First-principles data

Crystal	Symmetry	Case	Method	Remark	Formation energy [eV/atom]
Ni2Se3	R-3	-	PET-OMat-S (machine-learned potential)	-	-0.3
rhombohedral Hf2 Os1 V3	No. 166	-	WC	-	-0.4
NaBe4Sb3	R-3m	-	DFT-r2SCAN	-	0.1
RhCu2	Cmcm	-	r²SCAN-L	-	0.1
monoclinic Al1 Cu2 Ni3	No. 12	-	DFT (LDA)	doubtful: it includes the strain energy of another functional's geometry	-0.3
Cu4Ag3Sn3	P3m1	-	LAK	doubtful: it includes the strain energy of another functional's geometry	0.2
tetragonal Ge1 Ir2 Ni2 Si1	No. 123	-	MACE-MPA-0 (machine-learned potential)	-	-0.3
tetragonal Al2 S2 Se2 Zn1	No. 81	-	PET-OMat-S (machine-learned potential)	-	-0.9
hexagonal Co3 Si1 Ta2	No. 194	-	optB86b-vdW	doubtful: it includes the strain energy of another functional's geometry	-0.5
monoclinic Cd2 O8 Si1 Sn2	No. 12	-	DFT-r2SCAN	-	-1.7
cubic Be3 Hg1 S4	No. 215	-	DFT-PBEsol	-	-0.8
tetragonal Hf2 N3 Y1	No. 139	-	PET-OMAD-S (machine-learned potential)	-	-1.9
Sc3RuCo2Ga3	P-62m	-	DFT (LDA)	doubtful: it includes the strain energy of another functional's geometry	-0.6
rhombohedral Cd1 Cr2 O6 V1	No. 146	ordered R3 structure with 12% unlike-atom pairs	DFT-PBEsol	-	-1.9
SnHg3S4	Pmm2	-	DFT-r2SCAN	doubtful: it includes the strain energy of another functional's geometry	-0.2
triclinic H1 Li2 S4 Sb1	No. 1	-	DFT (LDA)	doubtful: it includes the strain energy of another functional's geometry	-0.6